First-principles data

Compound  Symmetry  Method  net magnetization [μ_B/atom]
tetragonal CrHf₂Pt  P4/mmm  r2SCAN+SOC  0.19
Magnéli phase O₁₅V₈  -  DFT-r2SCAN  0.43